Computed values

HSE06 on r2SCAN geometries predicts that a Zn atom (bonded to 4 O; 3.47 Å from the defect) at an O vacancy (charge +2; the missing O was bonded to 1 In, 2 Ga and 1 Zn; nearest metals In at 2.3 Å, Zn at 2.3 Å, Ga at 2.4 Å, Ga at 2.7 Å and Ga at 2.9 Å) in amorphous InGaZnO$_{4}$ (remark: such values missed their lab check; a learned potential made the glass; includes a lasting rearrangement of the glass) has a ⁶⁷Zn quadrupole coupling constant (C_Q) of 21.9 MHz.